Crystal & System & Method & Remark & Result \\
\hline
free-standing (-111) slab of monoclinic (P21/c) HfO2 with 5 cation layers & with 1 × (3 O → 2 N) substitution on each surface per 44 Å² cell & r2SCAN+rVV10 & not checked against measurements; the k-mesh can miss a band edge & mean IE of the two faces 5.90 eV; mean electron affinity of the two faces 2.38 eV; calculated band-gap energy (counting any surface states) 3.52 eV \\
free-standing (-111) slab of monoclinic (P21/c) Hf0.5Zr0.5O2 with 3 cation layers & alternating Hf and Zr planes, 4 H2O adsorbed per 44 Å² cell on each surface & HSE06 on r2SCAN+rVV10 geometries & this method missed its lab check; some molecules are loosely bound and turn easily; sensitive to the arrangement of H; the k-mesh can miss a band edge & ionisation energy I from bulk Ev (mean of top and bottom faces) 6.27 eV \\
free-standing (001) slab of monoclinic (P21/c) ZrO2 with 6 cation layers & 2 HCl(ads) per side per cell, cell area 27 Å² & HSE06 on r2SCAN+rVV10 geometries & not checked against measurements; sensitive to the arrangement of H; the k-mesh can miss a band edge & mean IE of the two faces 8.76 eV; mean electron affinity of the two faces 4.37 eV; calculated band-gap energy (counting any surface states) 4.39 eV \\